interstitial H in amorphous In-Ga-Zn-O with an In:Ga:Zn atomic ratio of 4:1:1, model 7 (174 atoms/cell); r²SCAN + transition-state theory (remark: a learned potential made the glass; not checked against measurements); D$_{H}$/D$_{D}$ at 100 °C: 2.6
H interstitial in amorphous In-Sn-O (In:Sn = 9:1), model 2 (153 atoms/cell); r²SCAN + transition-state theory (remark: a learned potential made the glass; not checked against measurements); D$_{H}$/D$_{D}$ at 100 °C: 1.9; D$_{H}$/D$_{D}$ at 200 °C: 1.6; D$_{H}$/D$_{D}$ at 300 °C: 1.5; D$_{H}$/D$_{D}$ at 400 °C: 1.4
H interstitial in amorphous Sn-Zn-O (Sn:Zn = 1:1), model 1 (155 atoms/cell); r²SCAN + transition-state theory (remark: a learned potential made the glass; not checked against measurements); D$_{H}$/D$_{D}$ at 100 °C: 5.5; D$_{H}$/D$_{D}$ at 200 °C: 3.4; D$_{H}$/D$_{D}$ at 300 °C: 2.5; D$_{H}$/D$_{D}$ at 400 °C: 2.1